## B1 scandium monoarsenide(001) slab, 13.5 Å thick layer
SOGGA results
DOS near EF (about ±0.2 eV): 0.140 states/eV per atom

## HfNb2Si2, (100) film, about 10 Å thick (on the ordered crystal's own axes), with Ta for the outermost Nb
mBEEF results
DOS near EF (about ±0.2 eV): 0.634 states/eV per atom

## InAg2BaSe4 [#121]
r2SCAN-L results
DOS near EF (about ±0.2 eV): 0.342 states/eV per atom

## Cu3Ni2Pt [#8]
HSE03 results
remark: doubtful: a missing or small moment may come from starting with too little spin, or none
DOS near EF (about ±0.2 eV): 0.499 states/eV per atom

## Mo4W4Ta(100) slab [#139], 14.2 Å thick layer
HSE06 results
DOS near EF (about ±0.2 eV): 0.593 states/eV per atom

## InSrP, (100) slab, ca. 7 Å thick, in the ordered crystal's own setting, outermost Sr sites occupied by Ba
GGA-PBEsol results
remark: doubtful
DOS near EF (about ±0.2 eV): 0.415 states/eV per atom

## TiBi4 [C2/c]
HSE06 results
DOS near EF (about ±0.2 eV): 0.494 states/eV per atom

## IrCo2Al [P4/mmm], (110) surface, 5.5 Å film
GGA-PBEsol results
remark: doubtful
DOS near EF (about ±0.2 eV): 1.425 states/eV per atom
spin polarization around the Fermi energy: -13.92 %

## NiPt2Ru3 [#8]
HSE06 results
DOS near EF (about ±0.2 eV): 0.792 states/eV per atom

## Ir2Mg4GeSi(11-20) slab [#187], 10.5 Å thick layer
MS0 results
DOS near EF (about ±0.2 eV): 0.436 states/eV per atom

## VWZr2C4 [#160]
HSE06 results
DOS near EF (about ±0.2 eV): 0.245 states/eV per atom

## GaAu2Sb(110) slab [#122], 6.4 Å thick layer
LDA results
DOS near EF (about ±0.2 eV): 0.354 states/eV per atom